Computed values

With HSE06, we obtain for trigonal Cd3S2Se4Zn3 [No. 156] a lattice parameter a of 4.113 angstrom and a c-axis lattice parameter of 20.38 angstrom.

Calculations on a neutral V_Y center (next to 7 Ag and 1 Ga) in rhombohedral Ag3GaY4 [No. 166] (32-atom cell) with rMS-RPBEl yield a density of states N(E) averaged over approximately E_F ± 0.4 eV of 0.717 states/eV per atom.